First-principles data

| compound | space group | case | theory | share of the lattice thermal conductivity that is tunnelling between modes at 300 K by the Boltzmann equation in a learned potential [%] | share of the heat-carrying phonons' scattering that is by four-phonon collisions at 300 K by the Boltzmann equation in a learned potential [%] | free path beyond which half of the heat is carried at 300 K by the Boltzmann equation in a learned potential [nm] | lattice thermal conductivity along a at 300 K by the Boltzmann equation in a learned potential [W/(m K)] | lattice thermal conductivity along b at 300 K by the Boltzmann equation in a learned potential [W/(m K)] | lattice thermal conductivity along c at 300 K by the Boltzmann equation in a learned potential [W/(m K)] | experimental value |
|---|---|---|---|---|---|---|---|---|---|---|
| SiC (carborundum) | F-43m, #216 | temperature: 300, grain: 20 | Boltzmann equation in PET-MAD, on a structure that the potential relaxed and DFT didn't | 1.34 | 2.0 | 664.2 | 484.34 | 484.34 | 484.34 | thermal conductivity = 490 W/(m K) (β (3C), single crystal, 300 K), thermal conductivity = 5 W/(cm K) (β (cubic, 3C)) |
| ZnV2O4 | Fd-3m | temperature: 300 | Boltzmann equation in PET-OMat, on a structure that the potential relaxed and DFT didn't | 3.95 | 4.5 | 67.3 | 17.64 | 17.64 | 17.64 | - |
| K10Zn4Ge4S17 | F222, #22 | temperature: 300 | Boltzmann equation in PET-MAD, on a structure that the potential relaxed and DFT didn't | 77.40 | 9.2 | 6.9 | 0.35 | 0.33 | 0.36 | - |
| LiScS2 | R-3m, #166 | temperature: 300, grain: 20 | Boltzmann equation in PET-MAD, on a structure that the potential relaxed and DFT didn't | 3.63 | 15.8 | 13.2 | 7.18 | 7.18 | 2.25 | - |
| Cu3ScSe3 | R-3 | temperature: 300 | Boltzmann equation in PET-MAD, on a structure that the potential relaxed and DFT didn't | 20.42 | 17.0 | 18.3 | 1.15 | 1.15 | 1.58 | - |
| LiGa3SnP4 | P3m1, #156 | temperature: 300 | Boltzmann equation in PET-MAD, on a structure that the potential relaxed and DFT didn't | 0.53 | 9.4 | 88.9 | 21.30 | 21.30 | 3.25 | - |
| ScAlTiO5 | Pnma, #62 | temperature: 300 | Boltzmann equation in PET-MAD, on a structure that the potential relaxed and DFT didn't | 11.00 | 7.0 | 38.2 | 7.54 | 9.60 | 7.38 | - |
| ordered Cd0.5Zn0.5Se | I-42d, #122 | temperature: 300, grain: 50 | Boltzmann equation in PET-MAD, on a structure that the potential relaxed and DFT didn't | 2.21 | 15.3 | 136.3 | 6.25 | 6.25 | 5.59 | - |